Computed values

Formula & Case & Method & Remark & Mean distance between magnesium and its coordinating neighbours [Å] & Minimum Mg bond distance d$_{min}$ [Å] & Effective CN of Mg atoms & Δr$_{max}$(Mg) from the ideal site [Å] & Mean distance between zinc and its coordinating neighbours [Å] & Minimum Zn bond distance d$_{min}$ [Å] \\
\hline
(110)-oriented rock-salt MgO/ZnO superlattice & 1 + 1 cation planes per period, cell relaxed to zero stress, P4/mmm & r2SCAN+rVV10 & not checked against measurements & 2.113 & 2.111 & 6 & 0.00 & 2.113 & 2.111 \\